According to scalar-relativistic ωB97M-V, a pair of neutral C and Sr atoms in vacuum (lowest electronic state found, unrestricted calculation) (remark: unlike r2SCAN's) has a number of spin-up minus spin-down electrons with the atoms 1.8 Å apart of 0.00.
According to scalar-relativistic MP2, an isolated pair of neutral Fe and I atoms (lowest electronic state found, spin-unrestricted) (remark: less sure, as one determinant describes the pair poorly; unlike r2SCAN's) has a number of spin-up minus spin-down electrons with the atoms 2.2 Å apart of 5.